Simulation summary

Compound  Symmetry  Case  observed  Functional  Remark  Result
CaSbO₃  No. 148  +3% [112̄0]/[0001] shear strain  -  HSE06  doubtful: the result may have an error that comes from the set-up or the analysis  optical absorption threshold at 10 per micron 3.175 eV
gamma-GeTe  Pnma  at 1 GPa  GeTe (R3m) at ambient pressure: refractive index = 6  r2SCAN+rVV10  doubtful: the cell's symmetry or starting geometry may have kept it from a lower structure  optical absorption threshold at 10 per micron 0.388 eV; reflectivity R(λ = 589 nm) 77.64 %; 589 nm refractive index 3.374; extinction coefficient k at 589 nm 6.421; 193 nm refractive index 1.810; extinction coefficient k at 193 nm 1.570
CaSiN2  P4/nmm  -  -  r2SCANh  -  optical absorption threshold at 10 per micron 4.382 eV; reflectivity R(λ = 589 nm) 15.11 %; 589 nm refractive index 2.269; extinction coefficient k at 589 nm 0.068; 193 nm refractive index 2.573; extinction coefficient k at 193 nm 0.686
CaGeF₆  No. 163  -  -  PBEsol  -  optical absorption threshold at 10 per micron 7.001 eV; reflectivity R(λ = 589 nm) 3.537 %; 589 nm refractive index 1.463; extinction coefficient k at 589 nm 0.000; 193 nm refractive index 1.692; extinction coefficient k at 193 nm 0.012
ZnSb2SeSCl2  Cm  -  -  HSE06  -  optical absorption threshold at 10 per micron 2.752 eV; reflectivity R(λ = 589 nm) 29.64 %; 589 nm refractive index 3.388; extinction coefficient k at 589 nm 0.072; 193 nm refractive index 1.673; extinction coefficient k at 193 nm 2.100
Rb3IrH6  Fm-3m  at 3 GPa  -  PBEsol  -  optical absorption threshold at 10 per micron 4.442 eV; reflectivity R(λ = 589 nm) 12.02 %; 589 nm refractive index 2.061; extinction coefficient k at 589 nm 0.000; 193 nm refractive index 1.957; extinction coefficient k at 193 nm 1.449
wolframite WNiO₄  -  -  -  r2SCAN  -  optical absorption threshold at 10 per micron 3.008 eV; reflectivity R(λ = 589 nm) 23.00 %; 589 nm refractive index 2.841; extinction coefficient k at 589 nm 0.071; 193 nm refractive index 1.723; extinction coefficient k at 193 nm 1.242
Lu₂Te₃  No. 166  -  -  r2SCAN  -  optical absorption threshold at 10 per micron 2.264 eV; reflectivity R(λ = 589 nm) 32.77 %; 589 nm refractive index 3.669; extinction coefficient k at 589 nm 0.178; 193 nm refractive index 1.843; extinction coefficient k at 193 nm 1.650
Ag2MnTeO6  R3  -  -  mBEEF  -  optical absorption threshold at 10 per micron 2.009 eV; reflectivity R(λ = 589 nm) 27.51 %; 589 nm refractive index 3.064; extinction coefficient k at 589 nm 0.625; 193 nm refractive index 1.626; extinction coefficient k at 193 nm 0.829
Ca₂SrTeN₄  No. 31  -  -  HSE06  -  optical absorption threshold at 10 per micron 4.298 eV; reflectivity R(λ = 589 nm) 13.08 %; extinction coefficient k at 589 nm 0.000; 193 nm refractive index 2.371; extinction coefficient k at 193 nm 1.192
B₂PN  No. 38  -  -  HSE12s  -  optical absorption threshold at 10 per micron 2.404 eV; reflectivity R(λ = 589 nm) 26.39 %; 589 nm refractive index 3.097; extinction coefficient k at 589 nm 0.204; 193 nm refractive index 1.910; extinction coefficient k at 193 nm 0.709
SnBa₂O₂Te₂  No. 11  -  -  PBEsol  -  optical absorption threshold at 10 per micron 2.309 eV; reflectivity R(λ = 589 nm) 24.75 %; 589 nm refractive index 2.928; extinction coefficient k at 589 nm 0.369; 193 nm refractive index 1.483; extinction coefficient k at 193 nm 1.510
Pb₃Mg₂S₃Se₂  No. 166  -  -  mTASK  -  optical absorption threshold at 10 per micron 3.491 eV; reflectivity R(λ = 589 nm) 24.09 %; 589 nm refractive index 2.928; extinction coefficient k at 589 nm 0.000; 193 nm refractive index 1.545; extinction coefficient k at 193 nm 2.103
GaCuO₂  No. 33  -2.4% [001] uniaxial strain  -  r2SCAN  -  optical absorption threshold at 10 per micron 2.364 eV; reflectivity R(λ = 589 nm) 16.03 %; 589 nm refractive index 2.248; extinction coefficient k at 589 nm 0.399; 193 nm refractive index 1.915; extinction coefficient k at 193 nm 0.699
SnHfPb₂O₆  No. 123  -  -  DD-r2SCANH  -  optical absorption threshold at 10 per micron 4.806 eV; reflectivity R(λ = 589 nm) 15.80 %; 589 nm refractive index 2.319; extinction coefficient k at 589 nm 0.000; 193 nm refractive index 2.495; extinction coefficient k at 193 nm 1.570
TaVP2O10  P4mm  at 4 GPa  -  r2SCAN  -  optical absorption threshold at 10 per micron 2.472 eV; reflectivity R(λ = 589 nm) 18.42 %; 589 nm refractive index 2.500; extinction coefficient k at 589 nm 0.093; 193 nm refractive index 1.862; extinction coefficient k at 193 nm 1.179
Ta₂AlScO₈  No. 3  -  -  PBEsol  -  optical absorption threshold at 10 per micron 4.251 eV; reflectivity R(λ = 589 nm) 16.66 %; 589 nm refractive index 2.379; extinction coefficient k at 589 nm 0.000; 193 nm refractive index 1.905; extinction coefficient k at 193 nm 1.448
VSn₂Al₃Ca₃O₁₄  No. 150  -  -  DD-r2SCANH  -  optical absorption threshold at 10 per micron 4.554 eV; reflectivity R(λ = 589 nm) 9.549 %; 589 nm refractive index 1.894; extinction coefficient k at 589 nm 0.000; 193 nm refractive index 2.083; extinction coefficient k at 193 nm 0.357
AsP₃  No. 160  -2.25% isotropic strain within the (0001) plane  -  r2SCAN+D3(BJ)  -  optical absorption threshold at 10 per micron 2.402 eV; reflectivity R(λ = 589 nm) 32.49 %; 589 nm refractive index 3.612; extinction coefficient k at 589 nm 0.361; 193 nm refractive index 1.868; extinction coefficient k at 193 nm 2.187
4H-SnS₂  No. 186  uniaxially strained by +2% along [112̄0], zero transverse strain  unstrained SnS2 (CdI2 type, P-3m1): refractive index = 2.72 (single crystal, at 2100 nm, in the basal plane, 300 K, reflectivity)  DD-r2SCANH  -  optical absorption threshold at 10 per micron 3.434 eV; reflectivity R(λ = 589 nm) 20.82 %; 589 nm refractive index 2.678; extinction coefficient k at 589 nm 0.000; 193 nm refractive index 3.251; extinction coefficient k at 193 nm 1.639
B₄BiAsSb₂  No. 38  -  -  PBEsol  -  optical absorption threshold at 10 per micron 2.535 eV; reflectivity R(λ = 589 nm) 37.33 %; 589 nm refractive index 4.139; extinction coefficient k at 589 nm 0.088; 193 nm refractive index 1.457; extinction coefficient k at 193 nm 3.245
SbTeBr  No. 156  -  -  LDA  -  optical absorption threshold at 10 per micron 1.701 eV; reflectivity R(λ = 589 nm) 46.23 %; 589 nm refractive index 4.870; extinction coefficient k at 589 nm 1.331; 193 nm refractive index 0.635; extinction coefficient k at 193 nm 1.306
NbCuO₃  No. 14  -1% isotropic strain within the (001) plane  -  evGW@r2SCAN  -  optical absorption threshold at 10 per micron 2.164 eV; reflectivity R(λ = 589 nm) 30.47 %; 589 nm refractive index 3.417; extinction coefficient k at 589 nm 0.385; 193 nm refractive index 2.555; extinction coefficient k at 193 nm 1.185
ZnNa₂SiSe₄  No. 121  -  -  DD-r2SCANH  -  optical absorption threshold at 10 per micron 4.334 eV; reflectivity R(λ = 589 nm) 14.10 %; 589 nm refractive index 2.203; extinction coefficient k at 589 nm 0.000; 193 nm refractive index 2.401; extinction coefficient k at 193 nm 1.276